D022 NbAl3, -0.8% isotropic strain within the (110) plane; PBEsol+DMFT; largest lasting moment of a d shell in the paramagnet: 0.028 μB; largest instantaneous moment of a d shell: 1.697 μB; mass enhancement of the quasiparticles: 1.083